First-principles data

| Formula | Space group | System | Functional | Remark | Result |
|---|---|---|---|---|---|
| Rh | Fm-3m | hafnium diffusion via vacancies, substitutional on the Rh site, paired with V_Rh | PBEsol on r2SCAN geometries | the same calculation in r2SCAN missed its lab check on differences between solutes | activation energy of diffusion with equilibrium vacancies 4.01 eV; activation energy of diffusion at a fixed vacancy concentration 1.84 eV |
| amorphous InGaZnO4 with a low mass density of 4.75 g cm⁻³ | - | Ga atom (bonded to 4 O at 1.76 to 1.89 Å), quenched, defect-free, sample ID 5 | r2SCAN | such values missed their lab check; a learned potential made the glass; the sign means little, as η is near 1 | ⁷¹Ga quadrupole coupling constant (C_Q) -26.2 MHz; asymmetry ηQ of the quadrupole coupling tensor 0.99 |